First-principles data

| Formula | Case | Functional | Remark | Result |
|---|---|---|---|---|
| a regular O atom near the interface of amorphous HfO2 on amorphous InGaZnO4 | 0.7 Å into the amorphous HfO2 from interface 2, total charge +1, reaction: O-H → H on another O, sought towards the channel's middle | HISS | one path at one site in one model; not checked against measurements | barrier height for the reverse reaction 0.73 eV |
| Si(111) surface with each topmost Si atom bonded to one F atom | etch step (*Si)SiF3 + HCl(g) → *SiH + SiClF3(g) (HCl breaking the last Si-Si back bond; once the site has reacted with 2 F2), computational cell spanning 1.15 nm² in the surface plane | RPBE//r2SCAN+rVV10 | r2SCAN+rVV10 missed its lab check on barriers; a lower path may exist; an adsorbed atom starts beneath the surface; may include the relief of strain in an etched pit; other bonds change too | backward barrier from the surface-bound products 3.18 eV |